Simulation summary

| compound | space group | case | method | result | expt. |
|---|---|---|---|---|---|
| stephanite (Ag5SbS4) | - | - | GW (G0W0@r²SCAN) | computed minimum direct band gap 1.61 eV; computed band gap in the presence of spin-orbit coupling 1.59 eV; computed minimum vertical band gap in the presence of SOC 1.59 eV | band gap = 1.6 eV (stephanite) |
| C (carbon) | Fd-3m | neutral vacancy, C-rich | r²SCAN | E_form 6.25 eV | C (graphite, P63/mmc): vacancy formation energy = 7 eV (for C) |